Calculated properties

At the HSE06 level, neutral antisite In on the As sublattice (In_As) (site 3 of 3) in InGa5As3Sb3 (Pm, No. 6) (24 atoms per supercell) shows a calculated electronic gap between occupied and empty levels of 0.000 eV.
According to LDA, sodium triniobate (Ibam, No. 72) (remark: doubtful: it includes the strain energy of another functional's geometry) has a heat of formation of -3.01 eV atom⁻¹.